Computed values

compound & system & method & remark & result \\
\hline
hydroxylated anatase TiO$_{2}$(001) surface with a terminal OH density of 4.7 nm⁻² & reaction O-H* + O-Ti(OMe)3* → (O)2Ti(OMe)2* + MeOH (later ligand exchange; following O-H* + Ti(OMe)4 → O-Ti(OMe)3* + MeOH; the grafted Ti is bonded to one O and one OH of the surface), 1.28 nm² cell & RPBE//r2SCAN+rVV10 & not checked against measurements & reaction energy to infinitely separated products (best site among those sampled) -0.45 eV \\
CF$_{4}$* dissociation to CF$_{3}$* + F* at the (111) surface of platinum & - & RPBE//rev-vdW-DF2 & not checked against measurements & surface reaction energy ΔE, each adsorbate in its own cell 0.86 eV \\
Al(CH$_{3}$)I(ads) → Al(CH$_{3}$)(ads) + I(ads) on Al/Cu-terminated η2-CuAl(001) in the b < c < a axis setting & - & r2SCAN+rVV10//rev-vdW-DF2 & this method puts whole depositions too far uphill & surface reaction energy ΔE, each adsorbate in its own cell 0.07 eV \\
reaction Ni(Cp)* → Ni* + (Cp)* on Al-terminated NiAl(100) & - & r2SCAN+rVV10//rev-vdW-DF2 & this method puts whole depositions too far uphill & surface reaction energy ΔE, each adsorbate in its own cell 0.29 eV \\
elementary step MoF$_{5}$* + SiH$_{3}$* → MoF$_{4}$* + SiH$_{3}$F* on Si-terminated Mo$_{5}$Si$_{3}$(110) & - & RPBE//rev-vdW-DF2 & this method puts whole depositions too far uphill & surface reaction energy ΔE, each adsorbate in its own cell -0.22 eV \\
hydroxylated m-HfO$_{2}$($\bar{1}$11) with 2.3 terminal and 2.3 bridging OH groups per nm² & reaction O-H* + NiCp2 → O-Ni(C5H5)* + CpH (first ligand exchange), 1.31 nm² cell & RPBE//r2SCAN+rVV10 & not checked against measurements; a structure isn't fully relaxed & reaction energy after desorption of the gaseous product, relative to the separated reactants 0.76 eV; energy needed to release the adsorbed product into the gas phase -0.20 eV \\
SiH$_{3}$OCH$_{3}$(ads) → CH$_{3}$O(ads) + SiH$_{3}$(ads) on HfSi(210) (Si termination, cell axes b < c < a) & - & rev-vdW-DF2 & not checked against measurements & surface reaction energy ΔE, each adsorbate in its own cell -0.18 eV \\
β-Si3N4(0001) with 6.0 F and 6.0 NH per nm² & etch step (*N)2SiF2 + CHF3(g) → (*N)SiF3 + *N(CHF2) (CHF3 breaking the Si-N back bond; once the site has reacted with 1 HF; the site also has a dative bond to *NH2), 1.50 nm² cell & HSE06-D3(BJ)//r2SCAN+rVV10 & not checked against measurements; other bonds change too & reaction energy at the most favourable site found (product relative to separated reactants) 0.30 eV \\
reaction SiC(CH3)(CHC(CH3)(O))(O)* → acac* + Si* on Rh(100) & acac: acetylacetonate & rev-vdW-DF2 & not checked against measurements & surface reaction energy ΔE, each adsorbate in its own cell -1.42 eV \\
the reaction Ru(dmbd)(CO)3* + O* → Ru(CO)3* + CH3C(CH2)C(CH3)CH2O* on Ru(10-15) & dmbd: 2,3-dimethylbutadiene & rev-vdW-DF2 & this method puts whole depositions too far uphill & surface reaction energy ΔE, each adsorbate in its own cell 0.33 eV \\
otherwise clean Si(001)-2×1 & reaction I* + H* → HI(g) (recombinative desorption) at neighbouring atoms of two dimers in one row (Si-I and Ge-H), 2.36 nm² cell & rev-vdW-DF2//r2SCAN+rVV10 & not checked against measurements; a state with two lone dangling bonds may have a lower, spin-polarized form & E(separated products) − E(initial state) 1.99 eV \\
COOH* → CO* + OH* on Al-terminated Ni$_{2}$Al$_{3}$(10$\bar{1}$1) & - & rev-vdW-DF2 & not checked against measurements & surface reaction energy ΔE, each adsorbate in its own cell -0.99 eV \\
reaction HfH(NH2)CpCl* → Hf(NH2)CpCl* + H* on Hf/N-terminated HfN(100) & - & RPBE//rev-vdW-DF2 & this method puts whole depositions too far uphill & surface reaction energy ΔE, each adsorbate in its own cell 0.61 eV \\
NH(ads) + O(ads) → OH(ads) + N(ads) on Al/Ru-terminated RuAl(110) & - & optB88-vdW//rev-vdW-DF2 & not checked against measurements & surface reaction energy ΔE, each adsorbate in its own cell 0.51 eV \\
HCOOH* dissociation to COOH* + H* at the (100) surface of iridium & - & optB88-vdW//rev-vdW-DF2 & not checked against measurements & surface reaction energy ΔE, each adsorbate in its own cell -0.88 eV \\
clean AlN(000$\bar{1}$)-(2×2) with Al adatoms & reaction HCl(g) → Cl* + H* (dissociative adsorption; Cl goes to the Al adatom and H to the N rest atom) at an adatom and the nearest rest atom (bare Al and bare N), 1.00 nm² cell & RPBE//r2SCAN+rVV10 & not checked against measurements & energy change on going from the separated reactants to the product -3.81 eV \\
surface reaction SiH$_{2}$I$_{2}$(a) → SiHI$_{2}$(a) + H(a) on the Si termination of TaSi$_{2}$(10$\bar{1}$2) in the presence of 11.8 preadsorbed Si atoms per nm² & 1.53 nm² cell & RPBE//rev-vdW-DF2 & not checked against measurements & surface reaction energy ΔE, each adsorbate in its own cell -1.29 eV \\
surface dissociation step SiClF$_{3}$* + * → SiClF$_{2}$* + F* on Si/Ti-terminated Ti$_{5}$Si$_{3}$(0001) & - & RPBE//rev-vdW-DF2 & not checked against measurements; the program warned about an electronic state & surface reaction energy ΔE, each adsorbate in its own cell -1.30 eV \\
the reaction CH3CHCH2N(CH3)CH3* → CH3CHCHN(CH3)CH3* + H* on Al/Cu-terminated θ-CuAl2(101) & - & r2SCAN+rVV10//rev-vdW-DF2 & not checked against measurements & surface reaction energy ΔE, each adsorbate in its own cell 0.37 eV \\
the reaction SiH4* + I* → SiH3* + HI* on Si-terminated Mo3Si(110) precovered with 5.9 I per nm² & 1.35 nm² cell & r2SCAN+rVV10//rev-vdW-DF2 & not checked against measurements; an adsorbed state may be short-lived & surface reaction energy ΔE, each adsorbate in its own cell 0.31 eV \\
surface reaction cyclo[CH(CH$_{3}$)CH$_{2}$N(CH$_{3}$)$_{2}$SiO](ads) → SiOCH(CH$_{2}$N(CH$_{3}$)$_{2}$)(CH$_{3}$)(ads) on Ni(111) & - & RPBE//rev-vdW-DF2 & not checked against measurements & surface reaction energy ΔE, each adsorbate in its own cell 0.59 eV \\
Ge(110) covered by 1 ML F (one per top Ge atom) & etch step (*Ge)(*GeF)2GeF + H(g) → (*GeF)2GeHF + *Ge• (H• breaking the Ge-Ge back bond), 1.36 nm² cell & HSE06-D3(BJ)//r2SCAN+rVV10 & not checked against measurements & energy change from the separated reactants to the product -1.19 eV \\
a-SiO$_{2}$ surface at a coverage of 4.1 F nm⁻² & etch step (*O)2SiF2 + ClF3(g) → (*O)SiF3 + *OClF2 (ClF3 breaking the Si-O back bond), at the Si that starts bonded to F at 1.56, F at 1.58, O at 1.60 and O at 1.61 Å, whose 1.61 Å bond breaks, 1.45 nm² cell & RPBE//r2SCAN+rVV10 & not checked against measurements; one patch of a glass that a learned potential made; one site of one small amorphous model; other bonds change too; the surface is metastable, as it has a lower form & reaction energy at the most favourable site found (product relative to separated reactants) 0.36 eV \\
surface dissociation step CH$_{2}$CHCH$_{2}$* + * → CH$_{2}$CHCH* + H* on Co/Si-terminated CoSi$_{2}$(110) & - & r2SCAN+rVV10//rev-vdW-DF2 & not checked against measurements & surface reaction energy ΔE, each adsorbate in its own cell -0.31 eV \\